DFT results

## F diffusion along the Σ19 (116)[1-10] symmetric tilt grain boundary in bcc W
DFT-PBEsol results
remark: the same calculation in r2SCAN missed its lab check
energy change on segregation from the lowest-energy site in bulk W (negative if energetically favourable): -3.75 eV